BeO (space group P4_2/mnm, No. 136), Rh_Be center, 1 in every 16 substituted by hybrid DFT (HSE06) (remark: doubtful: two programs disagree under PBEsol) => maximum site-projected spin moment 2.220 μ_B
UNI (space group P4/nmm) by MS1 => maximum site-projected spin moment 1.987 μ_B
Hf2FePtSb2 (space group I-42d, No. 122), Fe_Sb^× center, cell size N_atoms = 24 by DFT-PBEsol => maximum site-projected spin moment 2.809 μ_B
Mn2GeO4, film, in (010) orientation,, ~14 Å thick, outermost Mn replaced by Zn by HISS => maximum site-projected spin moment 4.363 μ_B
monoclinic CaGe2O5, Re_Ca center, 25% Re substitution by hybrid DFT (HSE06) (remark: doubtful: the result may have an error that comes from the set-up or the analysis) => maximum site-projected spin moment 1.803 μ_B
orthorhombic perovskite SmRhO3 by r²SCAN-L => maximum site-projected spin moment 4.917 μ_B
Sc2CrF8 (space group C2/m), (110) surface, 10.2 Å film by hybrid DFT (HSE06) => maximum site-projected spin moment 3.313 μ_B
thortveitite-type Lu2Si2O7, Hf_Lu center, 1 in every 6 substituted by r²SCAN+D3(BJ) (remark: doubtful: differences from other cells or methods may come from unequal k-meshes, smearings or other settings) => maximum site-projected spin moment 0.338 μ_B